DFT results

* Ba₂Au₃Pb (space group Pmm2): r²SCAN density of states within about 0.2 eV of the Fermi level 0.430 states/eV per atom
* WRu (space group P4/nmm): MS1 density of states within about 0.2 eV of the Fermi level 0.981 states/eV per atom
* PtIr (space group Pmmn): r²SCAN density of states within about 0.2 eV of the Fermi level 1.056 states/eV per atom, mean Fermi velocity 4.202 10⁵ m/s, Drude plasma energy (mean over directions) 6.936 eV, resistivity times mean free path, ρλ (mean over directions) 5.701 10⁻¹⁶ Ω m²
* TaNb4N5 (space group Amm2): r²SCAN density of states within about 0.2 eV of the Fermi level 0.071 states/eV per atom
* Ta₂MoPd (space group Fm3̄m), cell parameters taken from Hf₂MoPd: MS2 density of states within about 0.2 eV of the Fermi level 1.076 states/eV per atom, mean Fermi velocity 3.381 10⁵ m/s
* CaPt₃P (space group I4mm): r2SCAN+SOC density of states within about 0.2 eV of the Fermi level 0.559 states/eV per atom
* C15 NbCo₂ (space group Fd3̄m), under biaxial strain of +2% in the (001) plane: OFR2 density of states within about 0.2 eV of the Fermi level 1.592 states/eV per atom, energy relative to the unstrained cell 10.96 meV/atom, mean in-plane stress, positive in tension 7.590 GPa
* γ′-TiCo₃, under biaxial strain of +1.2% in the (110) plane: BLYP+SOC density of states within about 0.2 eV of the Fermi level 1.216 states/eV per atom, largest spin moment on one atom 1.066 μB, largest orbital moment on one atom, in size 0.058 μB
* RuAg₃ (space group P6̄m2), cell parameters taken from RuRh₃: PBEsol density of states within about 0.2 eV of the Fermi level 0.762 states/eV per atom, mean Fermi velocity 4.285 10⁵ m/s, spin polarisation near the Fermi level 5.69 %
* CaZr₂Ir₂ (space group I4/mmm), under biaxial strain of +3% in the (001) plane: PBEsol density of states within about 0.2 eV of the Fermi level 0.782 states/eV per atom, energy relative to the unstrained cell 18.10 meV/atom, mean in-plane stress, positive in tension 4.307 GPa
* Mg₂PtRhCu₄ (space group I4/mmm): MS2 density of states within about 0.2 eV of the Fermi level 0.310 states/eV per atom
* W₅Mo₄ (space group I4/mmm), at a pressure of 10 GPa: WC density of states within about 0.2 eV of the Fermi level 0.515 states/eV per atom